Q: What does optB88-vdW//rev-vdW-DF2 give for the CH2NC(CH3)NCH2* → CH2NC(CH3)NCH* + H* step on the Ni-terminated δ-Ni2Si(100) slab (axes b < a < c) (remark: not checked against measurements)?
A: The ΔE_r (each adsorbed species calculated separately) is 0.62 eV.

Q: What does RPBE//rev-vdW-DF2 give for Ru(CH3C(CH)C(CH2)CH3)(CO)3(ads) → Ru(CO)3(ads) + CH3C(CH)C(CH2)CH3(ads) on Ru(10-15) (remark: this method puts whole depositions too far uphill)?
A: The ΔE_r (each adsorbed species calculated separately) is 0.01 eV.

Q: What does r2SCAN+rVV10 give for the reaction [C2H5O]* + Mo(NtBu)2(NMe2)2 → NMe2* + [C2H5O]Mo(NtBu)2(NMe2) (Mo(NtBu)2(NMe2)2 = bis(tert-butylimido)bis(dimethylamido)molybdenum) at a full inhibitor layer of ethanol (bound by EtOH → C2H5O* + ½ H2; 6.7 per nm²) on bare (110) face of tungsten (surface cell area 1.48 nm²) (remark: not checked against measurements)?
A: The E(adsorbed products) − E(separated reactants) is 0.21 eV.

Q: What does r2SCAN+rVV10//rev-vdW-DF2 give for loss of one H atom from adsorbed CH3CH(CH3)CH3 to the surface, forming CH3C(CH3)CH3* and H*, on Si-terminated WSi2(112) in the tetragonal phase (remark: not checked against measurements)?
A: The ΔE_r (each adsorbed species calculated separately) is -1.01 eV.

Task: estimate the RPBE//rev-vdW-DF2 result for NHNH* dissociation to 2 NH* on Ir(111) (remark: not checked against measurements).
Answer: ΔE_r (each adsorbed species calculated separately) -1.36 eV

Task: estimate the RPBE//r2SCAN+rVV10 result for the etch step *ReCl3 + *Cl → ReCl4(g) (the Re is an adatom, and takes Cl from the terrace) on Re(0001) bearing 3.8 terrace Cl per nm² (1.05 nm² supercell) (remark: not checked against measurements; the open-shell product is less sure).
Answer: energy change of reaction through to fully separated products 3.33 eV and E_des of the product from its lowest-energy adsorbed state found 2.88 eV

Q: What does optB88-vdW//rev-vdW-DF2 give for the reaction COOH* → CO* + OH* on Ru/Si-terminated CsCl-type RuSi(110) (remark: not checked against measurements)?
A: The ΔE_r (each adsorbed species calculated separately) is -1.04 eV.

Task: estimate the rev-vdW-DF2//r2SCAN+rVV10 result for the reaction SbCl3(g) → SbCl2* + Cl* (dissociative adsorption) at two bonded surface atoms (bare Si and bare Si) on otherwise H-covered Si(110) (1.25 nm² cell) (remark: not checked against measurements).
Answer: energy of the product relative to the separated reactants -2.67 eV

Q: What does RPBE//rev-vdW-DF2 give for the reaction SiClF2* → SiClF* + F* on Si-terminated C54-TiSi2(111) (remark: not checked against measurements)?
A: The ΔE_r (each adsorbed species calculated separately) is 0.30 eV.

Q: What does RPBE//r2SCAN+rVV10 give for the etch step *AlBr + *Br → AlBr2(g) (the Al is an adatom, and takes Br from the terrace) on Al(111) bearing 0.9 terrace Br per nm² (1.10 nm² supercell) (remark: not checked against measurements; the open-shell product is less sure)?
A: The energy change of reaction through to fully separated products is 1.36 eV and the energy of the desorbed gaseous product relative to its adsorbed state is 1.60 eV.

Q: What does PBE0-D3(BJ) on r2SCAN+rVV10 geometries give for the reaction Si-F + NH3 → Si-NH2 + HF of one molecule with one Si-F bond in fluorosilicate glass (SiOF) with 7% F (modelled as Si36F8O68) (mean over 3 typical bonds) (remark: the same calculation in r2SCAN+rVV10 missed its lab check on reaction energies; the glass is a bond-switching model)?
A: The energy of reaction (referenced to the free gas and pristine glass, with the byproduct desorbed to the gas phase, negative when favorable) is 0.68 eV.

Q: What does rev-vdW-DF2//r2SCAN+rVV10 give for the reaction H* + H* → H2(g) (recombinative desorption) at an atom of a step's edge and the lower terrace's nearest (Si-H and C-H) on hydrogen-covered (000-1) face of 4H-SiC with bilayer-high surface steps (2.62 nm² supercell) (remark: not checked against measurements; a state with two lone dangling bonds may have a lower, spin-polarized form)?
A: The net reaction energy to the desorbed, separated products is 3.48 eV.